Simulation summary

TiNb2S6 in P-3m1, (0001) surface
functional: vdW-DF3-opt2
surface energy: 0.2 J m⁻²